Calculated properties

crystal  case  theory  remark  result
TiN(111), with a full layer of O in the places of the next N, and H on one O in three, carrying the product of O-H* + Mo(NMe2)4 → O-Mo(NMe2)3* + HNMe2  reaction Mo(NMe2)3* + H2 → MoH(NMe2)2* + HNMe2, 0.93 nm² of surface per supercell  rev-vdW-DF2//r2SCAN+rVV10  not checked against measurements; the gaseous product is hardly bound there; the precursor's own reaction is doubtful  reaction energy (from the separated reactants to the adsorbed products) 0.79 eV
amorphous HfO2 film surface with an areal OH density of 6.7/nm²  reaction Hf(NMe2)4 → HfC8H24N4(H)* (in which the surface's O-H bond parts, with what it took from the surface in brackets; Hf(NMe2)4 = tetrakis(dimethylamido)hafnium) at a full inhibitor layer of octylphosphonic acid (bound by OctPO3H2 + OH* → PC8H17O3* + H* + H2O; 5.0 per nm²), surface cell area 1.19 nm², p = 10 Pa  transition-state theory on optB88-vdW//r2SCAN+rVV10  not checked against measurements; from a constrained structure, not a true saddle; one patch of a glass that a learned potential made; the reference layer relaxed to a lower form; with estimated vibrations  log10 of the rate constant of the reaction from the adsorbed state in s⁻¹ (250 °C) -92.1
clean CoSi2(111) whose top three atomic planes are Si, Co and Si, in that order  MoF6 adsorbed, 1.10 nm² of surface per supercell  rev-vdW-DF2//r2SCAN+rVV10  not checked against measurements; includes a rearrangement of the surface; the adsorbed molecule has a nearly broken bond  molecular adsorption energy (negative if bound) -1.53 eV
amorphous Si3N4 with 4.3×10¹⁴ cm⁻² NH2 and 4.3×10¹⁴ cm⁻² NH  reaction C4H11O3Si* + H2O → Si(nBu)(OH)3 + OH* at a full inhibitor layer of butyltrihydroxysilane (bound by Si(nBu)(OH)3 + NH2* → SiC4H11O3* + NH3; 3.4 per nm²), surface cell area 1.16 nm², p = 10 Pa  transition-state theory on r2SCAN+rVV10  this method missed its lab check on layers' densities and losses; its edge-sharing tetrahedra may be unusually reactive; one patch of a glass that a learned potential made; the slab has a lower form  Arrhenius activation energy of the reaction from the adsorbed state (250 °C) 1.71 eV; log10 of the prefactor of the reaction from the adsorbed state in s⁻¹ (250 °C) 11.8; log10 of the rate constant of the reaction from the adsorbed state in s⁻¹ (250 °C) -4.7; log10 of the reverse rate constant in s⁻¹ (250 °C) 0.3; Arrhenius activation energy of desorption of the gaseous product (250 °C) 1.17 eV; log10 of the prefactor of desorption of the gaseous product in s⁻¹ (250 °C) 20.0
W(110), with half a layer of O in threefold hollows (2×1)  tricarbonyl(trimethylenemethane)ruthenium adsorbed on a full inhibitor layer of (dimethylamino)trimethylsilane (bound by SiMe3(NMe2) → SiC3H9* + C2H6N*; 1.2 per nm²), less one molecule per cell,, 1.70 nm² cell  r2SCAN+rVV10  -  shortest distance from the molecule's H to the surface's W 2.96 Å; height of the precursor's Ru above the undisturbed layer's top heavy atom 1.4 Å; net Bader charge of the adsorbed molecule -0.01 e
amorphous MoO3 with 4.1 OH per nm² (a model of molybdenum's native oxide)  reaction [C2H3O2]* + MoCl5 → Cl* + [C2H3O2]MoCl4* at a full inhibitor layer of acetic acid (bound by AcOH + OH* → C2H3O2* + H2O; 4.1 per nm²), 1.46 nm² cell  HSE06-D3(BJ)//r2SCAN+rVV10  not checked against measurements; a structure isn't fully relaxed; from a constrained structure, not a true saddle; one patch of a glass that a learned potential made; the reference layer relaxed to a lower form  transition-state energy (relative to the separated reactants) 0.01 eV; activation barrier (from the adsorbed state) 0.95 eV
bare Rh(111)  reaction Hf(NMe2)4 → C8H23HfN4* + H* (by C-H scission; Hf(NMe2)4 = tetrakis(dimethylamido)hafnium) at a full inhibitor layer of (dimethylamino)trimethylsilane (bound by SiMe3(NMe2) → SiC5H14N* + ½ H2; 2.0 per nm²), 0.99 nm² cell  r2SCAN+rVV10  r2SCAN+rVV10's magnetism here may be an artefact  Bader charge of the reacting Rh atom at the transition state 0.02 e; Bader charge of the reacting C atom at the transition state 0.32 e; Bader charge of the reacting H atom at the transition state -0.04 e
bare iridium(111)  reaction Ru(EtCp)2 → Ru(EtCp)* + EtCp* (Ru(EtCp)2 = bis(ethylcyclopentadienyl)ruthenium) at a full inhibitor layer of aniline (bound by aniline → aniline*; 1.3 per nm²), less one molecule per cell,, 1.59 nm² of surface per supercell  r2SCAN+rVV10  not checked against measurements  reaction energy (from the separated reactants to the adsorbed products) -3.19 eV